low-density non-crystalline InGaZnO4 (mass density 5.24 g/cm³), O atom (of a hydroxyl; neighbours Ga at 1.88 Å (which has 4 O), In at 2.15 Å (5 O); H at 0.966 Å; 0.97 Å from the defect) at interstitial H (charge +1; as a hydroxyl; nearest metals Ga at 2.4 Å, In at 2.6 Å, Zn at 3.2 Å, Zn at 3.4 Å and Ga at 3.8 Å) by r2SCAN (remark: not checked against measurements; a learned potential made the glass; the structure isn't a minimum in HSE06; without the cell's charged background, about 0.2 eV higher per unit of positive charge; with the core hole its sign may differ) → initial-state O 1s core-level shift (CLS) from the mean O binding energy in the defect-free film 1.07 eV, initial-state contribution to the O 1s binding energy shift, referenced to the same atom with no defect present 1.29 eV
amorphous In-Zn oxide (In:Zn = 1:1), O atom (bonded to 2 In and 1 Zn; 3.30 Å from the defect) at interstitial H (charge -1; as H on metal; nearest metals Zn at 1.7 Å, In at 1.9 Å, Zn at 2.5 Å, Zn at 3.2 Å and In at 3.3 Å) by r2SCAN (remark: not checked against measurements; a learned potential made the glass; usually not the lowest form at this charge; without the cell's charged background, about 0.2 eV higher per unit of positive charge; with the core hole its sign may differ) → initial-state O 1s core-level shift (CLS) from the mean O binding energy in the defect-free film -0.50 eV, initial-state contribution to the O 1s binding energy shift, referenced to the same atom with no defect present 0.20 eV